{"compound": "gaseous Zn(allyl)2", "system": "name: bis(allyl)zinc", "method": "binary-encounter-Bethe (BEB) theory on G0W0 levels//ωB97X-D3(BJ)", "remark": "not checked against measurements", "total electron-impact ionization cross section at 10 eV [Å²]": 0.519, "total electron-impact ionization cross section at 12 eV [Å²]": 1.35, "total electron-impact ionization cross section at 15 eV [Å²]": 3.52, "total electron-impact ionization cross section at 20 eV [Å²]": 7.65, "total electron-impact ionization cross section at 30 eV [Å²]": 13.6, "total electron-impact ionization cross section at 50 eV [Å²]": 18.5}
{"compound": "gaseous BMe2(NC4H8)", "system": "name: dimethyl(pyrrolidino)borane", "method": "binary-encounter-Bethe (BEB) theory on G0W0 levels//ωB97X-D3(BJ)", "remark": "not checked against measurements", "total electron-impact ionization cross section at 10 eV [Å²]": 0.145, "total electron-impact ionization cross section at 12 eV [Å²]": 0.599, "total electron-impact ionization cross section at 15 eV [Å²]": 2.77, "total electron-impact ionization cross section at 20 eV [Å²]": 7.69, "total electron-impact ionization cross section at 30 eV [Å²]": 14.9, "total electron-impact ionization cross section at 50 eV [Å²]": 20.7}
{"compound": "gaseous InCl(NH2)2", "system": "name: diamidochloroindium", "method": "binary-encounter-Bethe (BEB) theory on G0W0 levels//ωB97X-D3(BJ)", "remark": "not checked against measurements", "total electron-impact ionization cross section at 10 eV [Å²]": 0.0337, "total electron-impact ionization cross section at 12 eV [Å²]": 0.615, "total electron-impact ionization cross section at 15 eV [Å²]": 2.33, "total electron-impact ionization cross section at 20 eV [Å²]": 5.19, "total electron-impact ionization cross section at 30 eV [Å²]": 9.09, "total electron-impact ionization cross section at 50 eV [Å²]": 12.5}
{"compound": "gaseous NbI2", "system": "name: niobium diiodide", "method": "binary-encounter-Bethe (BEB) theory on G0W0 levels//ωB97X-D3(BJ)", "remark": "not checked against measurements", "total electron-impact ionization cross section at 10 eV [Å²]": 0.399, "total electron-impact ionization cross section at 12 eV [Å²]": 2.53, "total electron-impact ionization cross section at 15 eV [Å²]": 6.08, "total electron-impact ionization cross section at 20 eV [Å²]": 10.3, "total electron-impact ionization cross section at 30 eV [Å²]": 14.8, "total electron-impact ionization cross section at 50 eV [Å²]": 16.9}
{"compound": "gaseous ZrCp2Cl2", "system": "name: dichlorobis(cyclopentadienyl)zirconium", "method": "binary-encounter-Bethe (BEB) theory on G0W0 levels//ωB97X-D3(BJ)", "remark": "not checked against measurements", "total electron-impact ionization cross section at 10 eV [Å²]": 0.465, "total electron-impact ionization cross section at 12 eV [Å²]": 2.36, "total electron-impact ionization cross section at 15 eV [Å²]": 6.83, "total electron-impact ionization cross section at 20 eV [Å²]": 14.7, "total electron-impact ionization cross section at 30 eV [Å²]": 25.6, "total electron-impact ionization cross section at 50 eV [Å²]": 34.1}
{"compound": "gaseous Re(OH)4", "system": "name: tetrahydroxorhenium", "method": "binary-encounter-Bethe (BEB) theory on Hartree-Fock orbitals with an ωB97M-V threshold", "remark": "not checked against measurements; its ionization threshold is unsure", "total electron-impact ionization cross section at 10 eV [Å²]": 0.0768, "total electron-impact ionization cross section at 12 eV [Å²]": 0.288}
{"compound": "gaseous SiClBr2", "system": "name: dibromochlorosilyl radical", "method": "binary-encounter-Bethe (BEB) theory on G0W0 levels//ωB97X-D3(BJ)", "remark": "not checked against measurements", "total electron-impact ionization cross section at 10 eV [Å²]": 0.100, "total electron-impact ionization cross section at 12 eV [Å²]": 0.582, "total electron-impact ionization cross section at 15 eV [Å²]": 2.85, "total electron-impact ionization cross section at 20 eV [Å²]": 6.73, "total electron-impact ionization cross section at 30 eV [Å²]": 11.4, "total electron-impact ionization cross section at 50 eV [Å²]": 14.6}
{"compound": "gaseous TaCl5(PMe3)", "system": "name: pentachloro(trimethylphosphine)tantalum", "method": "binary-encounter-Bethe (BEB) theory on G0W0 levels//ωB97X-D3(BJ)", "remark": "not checked against measurements", "total electron-impact ionization cross section at 10 eV [Å²]": 0.00933, "total electron-impact ionization cross section at 12 eV [Å²]": 1.00, "total electron-impact ionization cross section at 15 eV [Å²]": 5.36, "total electron-impact ionization cross section at 20 eV [Å²]": 14.1, "total electron-impact ionization cross section at 30 eV [Å²]": 25.6, "total electron-impact ionization cross section at 50 eV [Å²]": 34.1}